First-principles data

CAM-B3LYP predicts that Be4IrAl (F-43m) has a calculated minimum vertical band gap of 3.673 eV.

DFT (r2SCAN) gives orthorhombic NiPtSi$_{2}$ (Pmn2$_{1}$) an electronic density of states near the Fermi level (within about 0.2 eV) of 0.270 states/eV per atom.

SCAN+rVV10 gives Li2TaNbSe6 (R3) (remark: doubtful: the cell isn't fully relaxed) a formation energy from the elements of -0.9 eV per atom.

r2SCAN+D3(BJ) predicts that trigonal ZrTi$_{2}$S$_{4}$Se$_{2}$ (P3m1) (+1% biaxial strain in the (0001) plane) has a cell length a of 3.579 Å, a unit-cell parameter c of 17.46 Å, a mass density of 4.056 g/cc, an average nearest-neighbor distance of 2.504 Å, a minimum first-shell distance around S of 2.432 Å and a longest S–neighbour distance in the first coordination sphere of 2.529 Å.

PBEsol+DMFT predicts that L12 Pt$_{3}$Ti (Pm$\bar{3}$m) has a long-time d-shell moment in the paramagnet (maximum over sites) of 0.092 Bohr magnetons, a maximum instantaneous local moment of a d shell of 1.553 Bohr magnetons and a mass enhancement m*/m of 1.076.

rev-vdW-DF2 predicts that alpha-oxygen (O) (at 6 GPa) has a magnetic moment per atom of 1.0 Bohr magnetons per atom.

DFT-PBEsol predicts that hexagonal CrAs$_{2}$ (chromium diarsenide) (P$\bar{6}$m2) has an elastic stiffness coefficient c$_{44}$ of 60.44 GPa, a Voigt-Reuss-Hill Poisson ratio ν$_{VRH}$ of 0.292, a speed of sound (longitudinal, polycrystalline) of 5.206 km/s, an aggregate shear-wave velocity V$_{S}$ of 2.821 km/s and a θ$_{D}$ from the mean sound velocity of 367.2 K.

DFT-PBEsol gives monoclinic SnPbSr$_{2}$O$_{6}$ (P2$_{1}$/c) (at 8 GPa) a frequency of the lowest Γ-point optical mode (negative values denote imaginary frequencies) of 81.87 cm-1.